First-principles data

Formula, Symmetry, Case, Theory, Remark, Result
product complex for the gas-phase protonolysis reaction AlF3 + HBr → AlBrF2 + HF, -, 2S+1 = 1, r2SCAN-D4//ωB97X-D3(BJ), not checked against measurements, "H(298 K) − ΣH(free reactants, 298 K) -39.6 kJ mol⁻¹"
reaction TaCp(NH)* → TaCpN* + H* on N-terminated ε-TaN(10-11), -, -, rev-vdW-DF2, "the barrier may be too low, as DFT didn't follow the whole path", "breaking N-H bond distance at the TS 1.39 Å; imaginary frequency of the transition state (magnitude, rigid slab) 1220 cm⁻¹; net Bader charge of the adsorbate at the transition state -0.39 e; ZPE correction to the forward barrier -0.10 eV"
adsorbate-free (0001) surface of the α polymorph of Al2O3, -, "band of the antisymmetric deformation of CH3 bonded to Si (the lower in wavenumber of 2 such; 5 modes per cell) at the reacting site after the step SiMe3Cl → SiMe3* + Cl*, 1.4 nm² surface cell", rev-vdW-DF2, "not checked against measurements; other bonds also changed, which the equation doesn't show; the product may have lower forms", "infrared intensity I⊥ (per cell, field perpendicular to the surface plane) 8.3 km/mol"
amorphous HfO2 film with TiN(001) top and bottom electrodes, -, O atom (bonded to 3 Hf at 1.99 to 2.31 Å; 2.7 Å from the defect's centre; 4.0 Å into the amorphous HfO2 from the electrode's outer plane) at interstitial O (1.9 Å into the amorphous HfO2 from the electrode's outer plane) in a stack, r2SCAN ΔSCF, "atoms' shifts narrowly missed their lab check; one small model of the interface; the stack has a lower, rebuilt form; includes a wider rearrangement of the stack; atoms move off their sites", O 1s core-level shift relative to the same atom in the defect-free structure -0.31 eV
amorphous In-Zn mixed oxide with a molar In-to-Zn ratio of 1:5, -, O atom (of those within 4 Å) whose 1s level changes most at interstitial H (charge -1), HSE06 on r2SCAN geometries, such values missed their lab check; a learned potential made the glass; some sites aren't minima in HSE06; some sites include a lasting rearrangement of the glass; most sites probably have a lower form, "size of the quadrupole coupling C_Q of ¹⁷O, mean over the 7 sites where it's bonded to 4 Zn 2.69 MHz"
β-trisilicon tetranitride, -, "point defect Tc_Si, total spin moment of 2 μB in the -5 charge state and 1 μB in the -6 charge state", DD-r2SCAN, an unsure charge correction, "ΔQ (-5/-6) 1.35 amu^½ Å; max. atomic displacement, -5/-6 0.09 Å"
trivalent Ge center back-bonded to two Ge atoms and one O atom near the Ge(001)/GeO2 interface, -, "0.9 Å into the Ge from interface 1, total charge 0, reaction: among the atoms of Ge-H + HCl, a step that breaks Ge-H and O-H and forms Ge-Cl and H-H", HISS, one path at one site in one model; not checked against measurements, E(initial) w.r.t. isolated passivated site (q = 0) + gas-phase HCl 0.69 eV
OSG (SiCOH) with one methyl group per Si atom (modeled as Si22C22O33H66), -, "one NO molecule, at the transition state in the bottleneck of one simulation cell, centered 1.68 Å from the nearest atom of the unperturbed glass, shortest contact O···H 2.50 Å", r2SCAN+rVV10, "the glass is a bond-switching model; the search can miss sites where the gas takes an electron or reacts; what the saddle joins is unconfirmed; one of the path's saddles is unconfirmed, so the barrier may be too low; a lower path may be missing; the top is approximate, as no saddle converged", harmonic wavenumber ν̃ of the highest-frequency guest mode in a rigid glass matrix 1990 cm⁻¹; harmonic wavenumber ν̃ of the 2nd highest guest mode in a rigid glass matrix 180 cm⁻¹; 3rd highest harmonic frequency of the guest (host atoms fixed) 140 cm⁻¹; 4th highest harmonic normal-mode frequency of the gas species with the glass network fixed 130 cm⁻¹; 5th highest harmonic normal-mode frequency of the gas species with the glass network fixed 100 cm⁻¹
"substrate-free HfO2 film 6 cation layers thick, cut parallel to the (100) plane of the antipolar Pbca crystal", -, "indexed in a 10.0 × 5.2 × 5.0 Å basis, double-sided H2O adsorption, 3 per side per 26 Å² cell", HSE06 on r2SCAN+rVV10 geometries, the same calculation in r2SCAN+rVV10 missed its lab check; the bare film is only metastable, "average adsorption energy E_ads per H2O molecule, referenced to the clean slab (negative if favourable) -1.227 eV"
A-lanthanum sesquioxide, -, "point defect C_O, net spin moment: 1 μB for charge +3, 2 μB for charge +2, metastable defect configuration for charge +2", DFT-HSE06, one charge is never the lowest (negative U); a lower electronic state was found; such energies were too low in their lab check, vertical emission energy for radiative electron capture at charge state +3 0.10 eV; Franck-Condon photoionization energy for electron release from charge +2 2.33 eV
titanium(III) nitride, Fm-3m, "decohesion at a (100) layer of phosphorus atoms substituting for nitrogen, P sheet, 2.79 per nm² or 1 per 4 primitive cells of the plane, charge-balanced cell, separation between atomic planes 2.12 Å apart, outermost atoms Ti and N on either side", r2SCAN+rVV10 on r2SCAN geometries, not checked against measurements, "segregation energy per P atom from the bulk to the relaxed fracture surface (negative for an embrittler) -3.68 eV; relaxed (W_sep − W_sep,pure)/W_sep,pure -46.1 %; relaxed W_sep (total for the two surfaces) 1.929 J/m²"
interstitial H in amorphous In-W oxide (In:W = 5:1), -, 165-atom sample no. 3, r2SCAN + transition-state theory, a learned potential made the glass; not checked against measurements, "kinetic isotope effect for diffusion, DH/DD, at 100 °C 2.2; kinetic isotope effect for diffusion, DH/DD, at 200 °C 1.9; kinetic isotope effect for diffusion, DH/DD, at 300 °C 1.8; kinetic isotope effect for diffusion, DH/DD, at 400 °C 1.6"
gaseous MoO(CH3)3Cl, -, -, ωB97X-D3(BJ), -, dipole moment 1.30 D
zinc monoselenide, -, "point defect Au_Zn, total spin moment of 2 μB in the +1 charge state and 1 μB in the 0 charge state", DD-r2SCAN, "from an extrapolated curve; such barriers missed their lab check, and real ones can be far lower", "classical hole capture barrier at charge 0 from the configuration coordinate diagram 0.01 eV; nonradiative hole capture barrier in the Marcus approximation, charge state 0 before capture 0.01 eV"
added nitrogen atom in amorphous W4N, -, "averaged over structural models, half occupation of the deepest site at equilibrium with ideal-gas N2", PBEsol on rescaled r2SCAN geometries, "not checked against measurements; the glass itself settled at a site, which makes this unsure; a learned potential made the glass", lg(p_gas/bar) at 25 °C -44.4; lg(p_gas/bar) at 100 °C -33.6; lg(p_gas/bar) at 400 °C -14.5
intermediate minimum on the potential energy surface for the gas-phase ligand exchange In(C2H5)2F + Zn(C2H5)2 → In(C2H5)3 + Zn(C2H5)F, -, "spin multiplicity 1, containing both the breaking and the forming bonds", ωB97X-D3(BJ), -, entropy change from the isolated reactants at 298 K and 1 bar -199.0 J/(mol K); net charge of the first reactant fragment from Hirshfeld population analysis -0.06 e